Simulation summary

Heusler ScPd2In(1 1 0) slab [Fm-3m, #225], 4.6-Å-thick slab; r2SCAN; density of states N(E) averaged over approximately E_F ± 0.2 eV: 0.516 states/eV per atom
Pd3Te2(0 1 0) slab [Ibam, #72], 10.9-Å-thick slab; r2SCAN; density of states N(E) averaged over approximately E_F ± 0.2 eV: 0.606 states/eV per atom